Computed values

TiCo [Pm-3m], -1.5% biaxial strain in the (001) plane by MEAM (force field) => lowest optical phonon frequency at Γ (imaginary shown as negative) 305.5 1/cm
tetragonal Cs2RbI3 (cesium rubidium iodide) [I4/mmm, #139], +1.5% [001] uniaxial strain by DFT (PBEsol) => lowest optical phonon frequency at Γ (imaginary shown as negative) 20.48 1/cm
trigonal CdZnSSe [P3m1, #156], ε_biax = -2.4% in the (0001) plane by Stillinger-Weber (force field) => lowest optical phonon frequency at Γ (imaginary shown as negative) 89.84 1/cm
cubic Ir-Co-Ag-Al compound IrCoAgAl [F-43m, #216] by DFT (PBE) => lowest optical phonon frequency at Γ (imaginary shown as negative) 129.6 1/cm
tetragonal Pb2SSe [P4/mmm, #123], +3% [001] uniaxial strain by WC => lowest optical phonon frequency at Γ (imaginary shown as negative) -49.60 1/cm
tetragonal Mn-Co-Pt compound Mn5Co3Pt2 [P4/mmm, #123] by MACE-MPA-0 (machine-learned potential) => lowest optical phonon frequency at Γ (imaginary shown as negative) 63.98 1/cm
cubic hafnium titanate [F-43m, #216] by DFT (PBE) => lowest optical phonon frequency at Γ (imaginary shown as negative) 43.60 1/cm, relative permittivity εr (electronic contribution, averaged over directions) 2.697, direction-averaged n(0) 1.642, Δn (ne − no) 0.000; vs expt.: HfTiO4 (orthorhombic, Pbcn): refractive index 2.08 (film, at 550 nm, as deposited, XPS Hf:Ti 0.48:0.52)
NbAs [I41md], +3% uniaxial strain along [100] by r2SCAN meta-GGA => lowest optical phonon frequency at Γ (imaginary shown as negative) 144.1 1/cm
cubic Al3Te4 (aluminum telluride) [Fd-3m, #227] by PET-MAD-S 1.6 (machine-learned potential) => lowest optical phonon frequency at Γ (imaginary shown as negative) 63.58 1/cm
tetragonal YPaO4 (yttrium protactinium oxide) [I41/amd, #141] by MACE-MPA-0+D3(BJ) (machine-learned potential) => lowest optical phonon frequency at Γ (imaginary shown as negative) 133.7 1/cm
Hg2CdSeTe2 [Imm2] by Stillinger-Weber (force field) => lowest optical phonon frequency at Γ (imaginary shown as negative) 47.29 1/cm
rhombohedral YSc2GaN4 (yttrium scandium gallium nitride) [R3m, #160] by PET-MAD-S 1.6 (machine-learned potential) => lowest optical phonon frequency at Γ (imaginary shown as negative) 88.59 1/cm
hexagonal In2GaAlO6 (indium gallium aluminum oxide) [P-6m2, #187] by DFT (PBE) => lowest optical phonon frequency at Γ (imaginary shown as negative) 85.64 1/cm, relative permittivity εr (electronic contribution, averaged over directions) 4.286, direction-averaged n(0) 2.070
NiSi2 [Fm-3m] by LAK => lowest optical phonon frequency at Γ (imaginary shown as negative) 321.6 1/cm
cubic perovskite strontium tin oxide by r2SCAN meta-GGA => lowest optical phonon frequency at Γ (imaginary shown as negative) 85.72 1/cm
tetragonal Y2PCl3 [P4/mmm, #123] by DFT (PBEsol) => lowest optical phonon frequency at Γ (imaginary shown as negative) 34.53 1/cm